DFT results

Task: estimate the SevenNet-0 (machine-learned potential) result for SrPbTi2O6 (I4mm).
Answer: V/N 13 A^3/atom